Ca3TiO5 (space group Pnma) was studied in r2SCAN, where its cell volume per atom equals 14.8 Å3/atom.
Within r2SCAN, Sc2MoN4 (space group R3m) is found to have a cell volume per atom of 10.6 Å3/atom.